{"compound": "Ni7As", "space_group": "Fm-3m", "method": "r2SCAN", "pressure coefficient of the highest zone-center phonon frequency [cm⁻¹ per GPa]": 3.42, "Grüneisen parameter γ of the highest Γ-point mode": 2.30, "min. mode Gruneisen parameter at Γ (wavenumbers over 50 cm⁻¹)": 1.40, "hydrostatic bulk modulus [GPa]": 205, "maximum zone-center phonon frequency without the nonanalytic correction [1/cm]": 306}